Computed values

[r²SCAN] MgB2C6 (F222): shear elastic modulus = 98 GPa, modulus of elasticity in tension = 244 GPa
[r²SCAN] ruthenium copper silicide (RuCu3Si3) (R3): net magnetic moment μ = 0.00 μB per atom